crystal	symmetry	theory	remark	result
IrNiScSi2	No. 119	DFT (r2SCAN)	-	bulk modulus K 170 GPa
Ni2ScSb2	No. 129	DFT (r2SCAN)	-	ħω_p 3.18 eV; √⟨v_F²⟩ 3.78 ×10⁵ m/s; interconnect figure of merit ρλ 20.2 ×10⁻¹⁶ Ω m²; lowest Drude plasma frequency 2.97 eV; maximum plasma frequency 3.29 eV; product of resistivity and electron mean free path along the most favourable axis 17.7 ×10⁻¹⁶ Ω m²
CoZnAg2F6	No. 14	r²SCAN+U	-	minimum zinc–fluorine bond distance d_min 2.03 Å; minimum cobalt–fluorine bond distance d_min 2.04 Å; minimum silver–fluorine bond distance d_min 2.40 Å
Ti3CNS	No. 164	hybrid DFT (HSE06)	-	calculated energy band gap 0.00 eV
Sn3CuIr4La2	No. 115	DFT (r2SCAN)	-	copper 3d occupation number per atom 9.7; band center ε_3d − EF of occupied Cu states -2.65 eV; tin 5s occupation number per atom 1.3; band center ε_5s − EF of occupied Sn states -8.22 eV; tin 5p occupation number per atom 2.7; band center ε_5p − EF of occupied Sn states -3.57 eV
PaCa2Rb3Se6	No. 12	hybrid DFT (HSE06)	-	calculated direct band gap 3.07 eV; calculated Eg^SOC 2.90 eV; calculated lowest direct energy gap with spin–orbit effects 2.93 eV
La2SeS	No. 59	r²SCAN+rVV10	-	reflection dip wavelength λ_dip 530 nm; reflectance at the dip 18 %
PuPaZn2O8	No. 65	DFT (r2SCAN)	-	effective density of states in the valence band at room temperature 2.1e+20 per cm³; ΔE to next VB (same spin) 0.19 eV; energy offset to the valence-band maximum of the other spin channel 0.02 eV
lithium zirconium chloride	No. 148	r²SCAN+rVV10	-	CBM effective mass 5.10 m0
SrMg2Au2	P4/mmm	DFT (r2SCAN)	-	density of states at the Fermi level 0.52 per eV per atom
SnBaSiS4	No. 11	r²SCAN+rVV10	-	sulfur 3p occupation number per atom 4.8; occupied S 3p band centre relative to the VBM -2.49 eV
Ba3PrRhO6	R-3c	hybrid DFT (HSE06)	4f levels left out	calculated energy band gap 3.55 eV
thallium gallium telluride	No. 140	r²SCAN+rVV10 shifted to the HSE06 gap	-	refractive index n (λ → ∞) 3.42; high-frequency dielectric constant ε∞ 11.7; index of refraction at 589 nm 4.19; optical birefringence (λ → ∞) 0.149; Δn(589 nm) 0.499; direct absorption edge (α = 1 μm⁻¹) 1.37 eV
InCdAgS3	No. 8	r²SCAN+rVV10	-	average Ag Bader charge 0.42 e; average Cd Bader charge 0.93 e; average In Bader charge 1.34 e; average S Bader charge -0.90 e
Sc2MgRh4Ga	R-3m	DFT (r2SCAN)	-	scandium 3d occupation number per atom 1.8; band center ε_3d − EF of occupied Sc states -2.52 eV; rhodium 4d occupation number per atom 8.5; band center ε_4d − EF of occupied Rh states -2.37 eV; gallium 4s occupation number per atom 1.2; band center ε_4s − EF of occupied Ga states -6.97 eV
CaMgSi2O6	C2/c	hybrid DFT (HSE06)	-	calculated energy band gap 6.37 eV
Ti3Rh4Ga	Pmma	DFT (r2SCAN)	-	average Bader volume per Ti atom 9.3 Å3; average Bader volume per Rh atom 18.7 Å3; average Bader volume per Ga atom 12.6 Å3
PdIr5	No. 65	DFT (r2SCAN)	-	minimum Ir–Ir interatomic distance 2.65 Å; minimum iridium–palladium bond distance d_min 2.72 Å
CrRh2Pt8	C2/m	DFT (r2SCAN)	-	minimum Pt–Pt interatomic distance 2.72 Å; minimum chromium–platinum bond distance d_min 2.73 Å; minimum rhodium–platinum bond distance d_min 2.73 Å
PtNiF6	No. 163	r²SCAN+U	-	ΔHf -1.85 eV atom⁻¹
W2SmTlO8	No. 15	DFT (r2SCAN)	-	bulk modulus K 103 GPa
silver bismuth sulfide	No. 15	r²SCAN shifted to the HSE06 gap	-	refractive index n (λ → ∞) 3.21; high-frequency dielectric constant ε∞ 10.3; index of refraction at 589 nm 3.94; optical birefringence (λ → ∞) 0.253; Δn(589 nm) 0.624; direct absorption edge (α = 1 μm⁻¹) 1.95 eV
Li3NaGe2	No. 62	DFT (r2SCAN)	-	C11 94.9 GPa; C12 2.4 GPa; C13 3.3 GPa; C22 69.0 GPa; C23 19.2 GPa; C33 65.2 GPa
Pd5Fe3	No. 123	DFT (r2SCAN)	-	ΔHf -0.15 eV atom⁻¹
CdRbGeAs2	No. 2	r²SCAN+rVV10 shifted to the HSE06 gap	-	refractive index n (λ → ∞) 3.03; high-frequency dielectric constant ε∞ 9.21; index of refraction at 589 nm 3.87; optical birefringence (λ → ∞) 0.343; Δn(589 nm) 0.838; direct absorption edge (α = 1 μm⁻¹) 1.70 eV
Cu3LiRb2F12	No. 166	DFT (r2SCAN)	-	in-plane electron effective mass m*ab 10 m0
GaAg2Mg3	No. 123	DFT (r2SCAN)	-	ΔHf -0.18 eV atom⁻¹
ReRb2O2F4	No. 12	DFT (r2SCAN)	-	V/N 16.5 Å^3/atom
KLiRhF5	C2/c	DFT (r2SCAN)	-	V/N 14.0 Å^3/atom
Sc4Rh7Sn6	Im-3m	DFT (r2SCAN)	-	reflectivity for light of wavelength 450 nm 47 %; reflectivity for light of wavelength 550 nm 54 %; reflectivity for light of wavelength 633 nm 55 %; reflectivity for light of wavelength 650 nm 56 %
Cu3KF8	No. 12	DFT (r2SCAN)	-	potassium 3p occupation number per atom 6.0; occupied K 3p band centre relative to the VBM -10.50 eV; copper 3d occupation number per atom 9.0; occupied Cu 3d band centre relative to the VBM -2.55 eV; fluorine 2p occupation number per atom 5.7; occupied F 2p band centre relative to the VBM -3.50 eV
C12H8FeN2	No. 11	r²SCAN+rVV10	-	G 5.1 GPa; modulus of elasticity 13.5 GPa; Poisson coefficient 0.33; crystal density 1.73 g/cc; modulus of hydrostatic compression 13.0 GPa; elastic anisotropy (universal index) 4.0